Crystal, Case, Method, Remark, Result
Cu2O(111) (clean surface), "surface Cu atom (bonded to O; 1.2 Å below the adsorbate-free surface's top heavy atom) beside reacted AlMe2(OiPr) (split into C4H10AlO (on Cu and O) and CH3 (on O)), surface concentration Γ = 0.81 nm⁻²", PBEsol ΔSCF on r2SCAN+rVV10 geometries, "its lab check passed, but had no case like this; another termination may be more stable; the surface is metastable, as it has a lower form; includes a rearrangement of the slab; other products may be lower; less sure for a transition metal in a compound", XPS chemical shift of Cu 2p3/2 from the substrate component 0.04 eV
clean (111) surface of rhodium, "Cu atom (in C5H7CuO2; bonded to 2 O, and to 3 Rh of the surface) of the adsorbed product of the step Cu(acac)2 → Cu(acac)* + acac*, surface concentration Γ = 1.01 nm⁻²", r2SCAN ΔSCF on r2SCAN+rVV10 geometries, not checked against measurements; the product may have lower forms; less sure for a transition metal in a compound, "core-level Cu 2p3/2 binding-energy shift (relative to Cu bonded to 2 O and 2 C in gaseous Cu(hfac)(vtms), after adding the adsorbate-free surface's work function) -3.00 eV; initial-state part of the Cu 2p3/2 shift (relative to Cu bonded to 2 O and 2 C in gaseous Cu(hfac)(vtms), after adding the adsorbate-free surface's work function) -0.17 eV; final-state (screening) part of the Cu 2p3/2 shift (relative to Cu bonded to 2 O and 2 C in gaseous Cu(hfac)(vtms), after adding the adsorbate-free surface's work function) -2.83 eV"